Simulation summary

Formula	Symmetry	Functional	Result	measured
AlFeTm	Amm2	DFT-r2SCAN	ρ_calc 7.86 g/cm^3; energy above the lowest-energy combination of other phases 12 meV/atom; total DOS at the Fermi energy 0.56 per eV per atom	-
Co5Pt2	C2/m	DFT-r2SCAN	ρ_calc 13.23 g/cm^3; energy above the lowest-energy combination of other phases 56 meV/atom; cohesive energy 5.06 eV/atom; total DOS at the Fermi energy 0.79 per eV per atom	-
Co4Mn3Si	Im-3m	DFT-r2SCAN	ρ_calc 7.96 g/cm^3; energy above the lowest-energy combination of other phases 54 meV/atom; cohesive energy 4.43 eV/atom; total DOS at the Fermi energy 0.43 per eV per atom	-
Ce3Rh4	R-3	DFT-r2SCAN	ρ_calc 10.03 g/cm^3; energy above the lowest-energy combination of other phases 40 meV/atom; cohesive energy 5.56 eV/atom; total DOS at the Fermi energy 0.86 per eV per atom	-
BiIrO4	C2/c	DFT-r2SCAN	ρ_calc 10.42 g/cm^3; energy above the lowest-energy combination of other phases 8 meV/atom; cohesive energy 4.47 eV/atom; total DOS at the Fermi energy 0.30 per eV per atom	-
BiSc4Te3	P63/mmc	r2SCAN+rVV10	ρ_calc 6.22 g/cm^3; energy above the lowest-energy combination of other phases 4 meV/atom; cohesive energy 4.61 eV/atom; total DOS at the Fermi energy 0.54 per eV per atom	-
GeS2Sc4	Cmcm	r2SCAN+rVV10	ρ_calc 3.90 g/cm^3; energy above the lowest-energy combination of other phases 30 meV/atom; cohesive energy 5.43 eV/atom; total DOS at the Fermi energy 0.64 per eV per atom	-
Cd8Si8Sb15Se	C2	HSEsol	ρ_calc 5.39 g/cm^3; energy above the lowest-energy combination of other phases 109 meV/atom	-
CoO2Sr	Cmcm	DFT-r2SCAN	ρ_calc 5.40 g/cm^3; energy above the lowest-energy combination of other phases 43 meV/atom; cohesive energy 5.11 eV/atom	-
monoclinic Cu2GeS3	Cc	DFT-r2SCAN	ρ_calc 4.48 g/cm^3; energy above the lowest-energy combination of other phases 9 meV/atom; cohesive energy 3.82 eV/atom	density = 4.36 g/cm³
Hf4Co2In5	P2/m	DFT-r2SCAN	ρ_calc 10.70 g/cm^3; energy above the lowest-energy combination of other phases -24 meV/atom; cohesive energy 4.60 eV/atom; total DOS at the Fermi energy 0.28 per eV per atom	-
Cu3LiTe4Ti	P-43m	r2SCAN+rVV10	ρ_calc 5.68 g/cm^3; energy above the lowest-energy combination of other phases 16 meV/atom; cohesive energy 3.73 eV/atom	-